Computed values

Li2Pr2Ge3 in Cmcm, neutral vacant Li site, Li-rich limit | r2SCAN | ΔE_f: 1.25 eV
YCoO3 in Pnma, interstitial H, in equilibrium with the phases into which the crystal would decompose | r²SCAN with HSE06 band edges (remark: further charges may be stable) | defect formation enthalpy with the Fermi energy at midgap: 0.97 eV
Ba3In2P4 in C2/c, vacant Ba site, site multiplicity 4, Wyckoff letter e, coordinates 0 0.1 0.25 | r²SCAN+rVV10 with HSE06 band edges | transition level ε(2+/4+) measured from the VBM: 0.16 eV | transition level ε(2+/4+) measured down from the CBM: 1.66 eV | transition level ε(0/2+) measured from the VBM: 0.28 eV | transition level ε(0/2+) measured down from the CBM: 1.54 eV | transition level ε(2−/0) measured from the VBM: 0.39 eV | transition level ε(2−/0) measured down from the CBM: 1.43 eV
Fe5Al6 in Immm, Al_Fe–Fe_Al double antisite, charge: 0 | r2SCAN | formation energy of a close antisite pair: 0.77 eV
Na3AlS3 in P21/c, (100) surface, outermost layer S, subsurface Na, from the bulk band edges | HSE06 | ionization potential (IP): 5.85 eV
ordered AlSb0.5P0.5 in I-42d, neutral vacant Sb site, Sb-rich limit | r²SCAN+rVV10 | ΔE_f: 4.10 eV
MnAl in Pmma, (001) surface, outermost layer Mn, subsurface 2 Al | r2SCAN | displacement of surface manganese atoms away from the middle of the slab: 0.07 Å
K2Sn(NH2)6 in R-3, K vacancy | r²SCAN with HSE06 band edges (remark: further charges may be stable) | transition level ε(−/0) measured from the VBM: 1.77 eV | transition level ε(−/0) measured down from the CBM: 2.07 eV
SrLaGaO4 in I4mm, F at the O position, Wyck. 2a, frac. coords. 0 0 0.81 | HSE06 (remark: further charges may be stable) | transition level ε(0/+) measured from the VBM: 4.77 eV | transition level ε(0/+) measured down from the CBM: 0.01 eV
Ba2CaWO6 in I4/m, F at the O position, Wyckoff position 8h (0.24, 0.3, 0), at the chemical potential limit most favourable to the defect | r²SCAN with HSE06 band edges (remark: further charges may be stable) | defect formation enthalpy with the Fermi energy at midgap: -0.78 eV
ScAlO3 perovskite in Pnma, Cr at the Sc position, at the chemical potential limit most favorable to the defect | r²SCAN with HSE06 band edges | formation energy (charge +3, Fermi level at VBM): -1.98 eV | formation energy (charge +2, Fermi level at VBM): -1.44 eV | formation energy (charge +1, Fermi level at VBM): -0.63 eV | formation energy (charge 0, Fermi level at VBM): 0.96 eV | formation energy (charge -1, Fermi level at VBM): 5.26 eV | formation energy (charge -2, Fermi level at VBM): 11.21 eV
AlAs, diffusion of interstitial Ge, zinc-blende, q = 0 | RPA+ on r²SCAN's orbitals (remark: r2SCAN's gap at that k-point is only 0.28 eV in one structure, and the RPA is unsure at small gaps) | migration energy barrier for 3D percolation: 0.60 eV
Sr10Al4Si6O in Immm, (011) surface, outermost layer Si, subsurface Sr | r2SCAN | work function φ: 3.43 eV
epsilon-Au3In, (001) surface, outermost layer AuIn, subsurface 2 Au | r2SCAN | average surface stress (f_xx + f_yy)/2 (positive in tension): 2.4 N/m
TaNiB in Cmcm, (010) surface, outermost layer Ni, subsurface Ta | r2SCAN | displacement of surface nickel atoms away from the middle of the slab: -0.04 Å
Mn2VSbO6 in P21/c | r²SCAN+U | net magnetization: 0.00 μB per atom
Nb4GaC2P in P-6m2, neutral vacant P site, P-rich limit | r2SCAN | ΔE_f: 2.76 eV
Li2WBr6 in R-3 | r²SCAN+U+rVV10 | magnitude of the spin contribution to the tungsten magnetic moment in the presence of SOC: 1.37 μB | total spin moment (SOC included): 1.95 μB per formula unit
CdC4N2H4Cl2 in C2/m, N vacancy, in equilibrium with the phases into which the crystal would decompose | r²SCAN+rVV10 with HSE06 band edges | formation energy (charge +1, Fermi level at VBM): 1.67 eV | formation energy (charge 0, Fermi level at VBM): 1.66 eV | formation energy (charge -1, Fermi level at VBM): 4.37 eV
BaSr2AlO4F in I4/mcm, Mg on Al's site, in the growth that favours it most | r²SCAN with HSE06 band edges (remark: further charges may be stable) | formation energy (charge 0, Fermi level at VBM): 1.10 eV | formation energy (charge -1, Fermi level at VBM): 2.44 eV
Ba2SnSbSe5 in Cmc21, (100) surface, ending in Ba2SnSbSe5 over Ba2SnSbSe5 | r²SCAN+rVV10 | displacement of surface antimony atoms away from the middle of the slab: -0.47 Å | displacement of surface tin atoms away from the middle of the slab: 0.15 Å
MgCdSeS in R3m, (11-20) surface, outermost layer MgCdSeS, subsurface MgCdSeS, from the bulk band edges | r²SCAN+rVV10 | conduction band minimum below the vacuum level: 4.06 eV
C3H12NNaO8P2 in P-1, vacant O site, Wyckoff 2i, x = 0.4, y = 0.34, z = 0.58, at equilibrium with the decomposition phases | r²SCAN+rVV10 with HSE06 band edges (remark: further charges may be stable) | defect formation enthalpy with the Fermi energy at midgap: 1.15 eV
K3InP2 in Ibam, In_K–K_In double antisite, charge: 0 | r²SCAN+rVV10 | formation energy of a close antisite pair: 1.98 eV